Task: estimate the DD-RSH-CAM result for orthorhombic ordered Ga0.75Al0.25P0.5As0.5 in Fmm2.
Answer: calculated energy band gap 2.03 eV